monoclinic HfO2(001) after amination, with bridging NH2 (3.8 per nm²) and bridging OH (3.8 per nm²), recoil ejection of O from the surface, O atom 1.25 Å below the topmost atom, with 2 O-Hf bonds to the surface, recoil along the outward surface normal, 1.06 nm² cell, 0 K by RPBE on r2SCAN geometries (remark: not checked against measurements) → frozen-atom removal energy (to take neutral O far away with every atom frozen) 8.96 eV
initially bare Si(111), with adatoms and rest atoms (2×2), then modified (added H: 15.6 per nm²), recoil ejection of SiH3 from the surface, SiH3 with 1 Si-Si bond to the surface given a translational kick straight out along the normal, its Si starting 0.73 Å under the highest atom, in a 1.54 nm² cell at 0 K by RPBE on r2SCAN geometries (remark: the same calculation in r2SCAN missed its lab check on differences between elements' cohesive energies) → frozen-atom removal energy (to take neutral SiH3 far away with every atom frozen) 2.68 eV